Formula & Space group & Case & Functional & Δμ_tot of the cell upon incorporation of a single S atom [μ_B] \\
\hline
Ni2Si3 & P63/mmc & interstitial S & r2SCAN & 0.00 \\
Ti3SiN2 & No. 194 & interstitial S & r2SCAN & 0.00 \\